{"compound": "CHfNNb", "space_group": "R3m, no. 160", "system": "external pressure of 5 GPa", "method": "DFT (PBE)", "volume [Å³/atom]": 11.4}
{"compound": "Ba4AlSn3", "space_group": "Pmm2", "system": "+3.6% biaxial strain in the (001) plane, other dimensions held", "method": "DFT (PBE)", "average nearest-neighbor distance [Å]": 3.374, "shortest Sn–neighbor distance in the first coordination shell [Å]": 2.948, "longest Sn bond length in the first coordination shell [Å]": 3.048}
{"compound": "ordered Hf₀.₇₅Zr₀.₂₅N", "space_group": "R-3m, no. 166", "method": "DFT (PBE)", "density of states N(E) averaged over approximately E_F ± 0.2 eV [states/eV per atom]": 0.296}
{"compound": "2H-SnS2", "space_group": "P-3m1", "system": "-2.4% biaxial strain in the (0001) plane", "method": "PET-OMAD-S+D3(BJ) (machine-learned potential)", "volume [Å³/atom]": 20.5}